Calculated properties

Calculations on SrAl$_2$Ge$_2$ (Fmmm) with PBEsol yield a density of states within about 0.4 eV of the Fermi level of 0.248 states/eV per atom.
Calculations on a (110) slab of RuSbAs (P2$_1$/c) (film 12.4 angstroms in thickness) with r²SCAN yield a mean distance to the nearest neighbour of 2.480 Å, a distance between the film's outermost nuclei of 12.65 Å and a shortest distance between two atoms of 2.342 Å.
Calculations on CaMnF$_6$ (P312) with BEEF-vdW yield a largest spin moment on one atom of 2.740 μB.
With optB86b-vdW, we obtain for a (10$\bar{1}$0) slab of LaCuGa (P$\bar{6}$2m) (film 18.2 angstroms in thickness) a density of states within about 0.2 eV of the Fermi level of 0.723 states/eV per atom.